Simulation summary

crystal	symmetry	system	method	remark	result
BaSi(PO₄)₂	C2/m	-	DFT-r2SCAN	-	calculated least direct gap 6.28 eV
Ni3Pt5	P4/mmm	(100) surface, ending in half a plane of Ni2Pt2 over NiPt3	DFT-r2SCAN	-	outer atoms move out from slab middle (Ni) -0.26 Å; outer atoms move out from slab middle (Pt) -0.45 Å
Al₈Ge	I4/mmm	(100) facet, 3 Al termination above 3 Al	DFT-r2SCAN	-	work function 4.1 eV
V₂O₃(SeO₃)₂	P2₁/c	C substitutional on O (C_O), site 4e at 0.06 0.54 0.84	DFT-HSE06	further charges may be stable	transition level above valence band (+4/+1) 1.87 eV; transition level below conduction band (+4/+1) 1.44 eV
CNAS (Ca₃Al₃NbSi₂O₁₄)	-	Ti substitutional on Al (Ti_Al)	DFT-HSE06	-	transition level above valence band (+1/0) 4.36 eV; transition level below conduction band (+1/0) 1.23 eV; transition level above valence band (0/-1) 4.70 eV; transition level below conduction band (0/-1) 0.89 eV
Sc₂TeSe₂	Immm	Br substitutional on Se (Br_Se), in the growth that favours it most	r2SCAN+rVV10 with HSE06 band edges	-	formation energy with Fermi level at valence band top (charge +1) -0.64 eV; formation energy with Fermi level at valence band top (charge 0) 0.69 eV
LiZn(CO₃)(OH)	Pmn2₁	Zn on the Li site (Zn_Li)	r2SCAN with HSE06 band edges	-	zero phonon line (hole capture at charge -1) 4.38 eV; relaxation energy (hole capture at charge -1) 1.80 eV; emission peak if radiative (hole capture at charge -1) 2.58 eV; emission width at 300 K (hole capture at charge -1) 0.83 eV
Ca₂Ni₃CuSi₂	P3m1	(10-10) facet, half a layer of CaNiCu termination above 2 Si	DFT-r2SCAN	-	work function 3.4 eV
Sr₃Ni₂O₆	R-3c	neutral O-site vacancy (V_O), O-rich	r2SCAN+U	-	formation energy 2.3 eV
Li₂O₂	C2/m	(001) facet, Li termination above O	DFT-r2SCAN	-	tensile surface stress averaged over directions 1.0 N/m
Sm₂ErYP₄	P2/m	Er/Y site exchange, charge: 0	DFT-r2SCAN	-	energy to exchange two nearby atoms 0.00 eV
bixbyite In2O3	Ia-3	B on O's site	r2SCAN with HSE06 band edges	further charges may be stable	transition level below conduction band (+1/0) 0.03 eV